With optB88-vdW, we obtain for NbSb in P2_13, #198 a density of states within about 0.2 eV of the Fermi level of 0.785 states/eV per atom.
Calculations on TaNbPd in P4/nmm (-1.5% biaxial strain in the (001) plane) with PBEsol yield a density of states within about 0.2 eV of the Fermi level of 0.723 states/eV per atom, an energy relative to the unstrained cell of 6.656 meV/atom and a mean in-plane stress, positive in tension of -4.588 GPa.
With r²SCAN+D3(BJ), we obtain for Ti3S4Te2 in P-3m1, #164 a density of states within about 0.2 eV of the Fermi level of 0.348 states/eV per atom.
With MS2, we obtain for Mn2Ga3 in P-3m1, #164 a density of states within about 0.2 eV of the Fermi level of 0.721 states/eV per atom, a spin polarisation near the Fermi level of 20.27 % and a largest spin moment on one atom of 1.901 μB.
Calculations on Ga3BN3Sb in Cm, #8 (at 9 GPa) with v2-sregTM yield a density of states within about 0.2 eV of the Fermi level of 0.220 states/eV per atom.
Calculations on Nb2PtNiCu2Al2 in P-4m2, #115 with r2SCAN yield a density of states within about 0.2 eV of the Fermi level of 0.494 states/eV per atom, a shear modulus (Hill average) of 44.89 GPa, a Young's modulus (Hill average) of 124.7 GPa, an elastic constant C11 of 265.6 GPa, an elastic constant C12 of 117.1 GPa and an elastic constant C13 of 175.2 GPa.
With LDA, we obtain for V4Al in Fmmm, #69 (at the lattice parameters of Nb4Al) a density of states within about 0.2 eV of the Fermi level of 1.736 states/eV per atom.
With LDA, we obtain for W2B in I4/mcm, #140 (ε_[001] = -2.25%, uniaxial) a density of states within about 0.2 eV of the Fermi level of 0.604 states/eV per atom.
Calculations on Ca2Li5Al2 in P4/mmm, #123 with PBEsol (remark: doubtful) yield a density of states within about 0.2 eV of the Fermi level of 0.518 states/eV per atom.
Calculations on La2TiAlSe6 in Fm-3m, #225 with revTPSS yield a density of states within about 0.2 eV of the Fermi level of 0.636 states/eV per atom.
With GFN1-xTB (tight binding), we obtain for ZrWS3Se in Pm, #6 (ε_[001] = +4.5%, uniaxial) (remark: doubtful: it relaxed to a cell whose proportions differ from the given one's by over 8%) a density of states within about 0.2 eV of the Fermi level of 0.854 states/eV per atom, an energy relative to the unstrained cell of 8.217 meV/atom and a uniaxial stress, positive in tension of 2.656 GPa.
Calculations on Mg7Ga in P-6m2 with r2SCAN yield a density of states within about 0.2 eV of the Fermi level of 0.387 states/eV per atom, a shear modulus (Hill average) of 17.28 GPa, a Young's modulus (Hill average) of 45.74 GPa, an elastic constant C11 of 62.85 GPa, an elastic constant C12 of 30.74 GPa and an elastic constant C13 of 34.19 GPa.
With r2SCAN, we obtain for Mn6Ge2P in P-62m (no spin) a density of states within about 0.2 eV of the Fermi level of 1.473 states/eV per atom and an energy relative to the ferromagnetic start of 934.3 meV per Mn atom.
With r2SCAN, we obtain for HfTaSi in P-62m a density of states within about 0.2 eV of the Fermi level of 0.849 states/eV per atom.
Calculations on Nb2Se in P4/nmm, #129 (+2% biaxial strain parallel to (001)) with r²SCAN+rVV10 yield a density of states within about 0.2 eV of the Fermi level of 0.559 states/eV per atom.
Calculations on PtCoNi4 in Pmmm, #47 (at the lattice parameters of MnCoNi4) with r2SCAN yield a density of states within about 0.2 eV of the Fermi level of 0.959 states/eV per atom, a spin polarisation near the Fermi level of -68.21 % and a largest spin moment on one atom of 2.008 μB.
With r2SCAN, we obtain for Nb3MoRu2 in P4/mmm, #123 ([001] axis strained by +1.5%, remaining dimensions unchanged) (remark: doubtful: the k-mesh, or the interpolation on it, may be too coarse) a density of states within about 0.2 eV of the Fermi level of 0.726 states/eV per atom.
With optB88-vdW, we obtain for Co4Pd in R-3m, #166 (NSP calculation) a density of states within about 0.2 eV of the Fermi level of 2.539 states/eV per atom and an energy relative to the ferromagnetic start of 228.7 meV per Co atom.
With rev-vdW-DF2, we obtain for TaRe2S4Se2 in P3m1, #156 a density of states within about 0.2 eV of the Fermi level of 0.785 states/eV per atom.
Calculations on GeSi6C in Amm2, #38 ([001] axis strained by +1.5%, remaining dimensions unchanged) with optB88-vdW yield a density of states within about 0.2 eV of the Fermi level of 0.071 states/eV per atom.
Calculations on Mo2Ga2C in P63/mmc (+1.6% uniaxial strain along [0001]) with r2SCAN yield a density of states within about 0.2 eV of the Fermi level of 0.383 states/eV per atom, an energy relative to the unstrained cell of 3.629 meV/atom and a uniaxial stress, positive in tension of 4.343 GPa.
Calculations on Ti3Ir in Fm-3m, #225 with r2SCAN (remark: not the ground state) yield a density of states within about 0.2 eV of the Fermi level of 0.661 states/eV per atom, a mean Fermi velocity of 2.505 10⁵ m/s, a spin polarisation near the Fermi level of -31.88 %, a shear modulus (Hill average) of 80.62 GPa, a Young's modulus (Hill average) of 208.3 GPa and a largest spin moment on one atom of 1.490 μB.
With PBEsol, we obtain for V4Zn4Co in I4/mmm (on the lattice of V4CoNi4) a density of states within about 0.2 eV of the Fermi level of 0.830 states/eV per atom.
With rev-vdW-DF2, we obtain for Ga4S4SeTe in C2/m, #12 (at 6 GPa) a density of states within about 0.2 eV of the Fermi level of 0.399 states/eV per atom.
With LDA, we obtain for VReSe3Te in Pm, #6 a density of states within about 0.2 eV of the Fermi level of 0.446 states/eV per atom.
With r²SCAN+rVV10, we obtain for Nb6FeRh in Pm-3, #200 a density of states within about 0.2 eV of the Fermi level of 0.646 states/eV per atom.
With r2SCAN, we obtain for Fe3Ir in P4/mmm, #123 a density of states within about 0.2 eV of the Fermi level of 0.324 states/eV per atom, a mean Fermi velocity of 5.087 10⁵ m/s, a spin polarisation near the Fermi level of -21.52 % and a largest spin moment on one atom of 3.133 μB.
Calculations on CuCo2Sn2 in Pmma, #51 (-0.8% biaxial strain parallel to (100)) with optB88-vdW yield a density of states within about 0.2 eV of the Fermi level of 0.671 states/eV per atom, a spin polarisation near the Fermi level of -16.94 % and a largest spin moment on one atom of 0.326 μB.
Calculations on BaYCo2O5 in P4/mmm, #123 (antiferromagnetic order between adjacent (001) planes) with PBEsol+SOC yield a density of states within about 0.2 eV of the Fermi level of 1.056 states/eV per atom, a largest spin moment on one atom of 1.912 μB and a largest orbital moment on one atom, in size of 0.133 μB.
With PBEsol, we obtain for Ba4PtSeI2 in P2/m, #10 (at the lattice parameters of Ba4PtSI2) a density of states within about 0.2 eV of the Fermi level of 0.801 states/eV per atom.
Calculations on AgIn in P6/mmm, #191 with WC yield a density of states within about 0.2 eV of the Fermi level of 0.366 states/eV per atom.
Calculations on Sr2MoAgO6 in C2/m, #12 (at the lattice parameters of Ba2MoAgO6) with r2SCAN yield a density of states within about 0.2 eV of the Fermi level of 0.459 states/eV per atom.